Calculated properties

| formula | space group | method | average distance from the Hf site to its 6 nearest neighbors [Å] |
|---|---|---|---|
| ordered Sn0.5Si0.5HfO4 | No. 10 | HSE06 | 2.072 |
| Mg2Zn2HfSnO8 | No. 12 | r2SCAN | 2.085 |